Compound; Space group; Theory; Calculated energy band gap [eV]
ZrRb₂Se₆; P3; HSE06; 2.30